DFT results

one N atom on a suspended, one-atom-thick h-BN sheet with a divacancy by HSE06-D3(BJ) on r2SCAN+rVV10 geometries (remark: r2SCAN+rVV10 missed the one such barrier measured; bonds of the sheet break open; the top is no saddle, but the path's highest minimum; changing places with one of the sheet's atoms may be far easier; partly strain, at r2SCAN+rVV10's lattice constant) → E_TS for permeation (relative to the free atom) -6.77 eV, energy relative to ½ N2 at the transition state for passing through -1.90 eV, E_TS for crossing the sheet vs an adatom on the pristine sheet -6.57 eV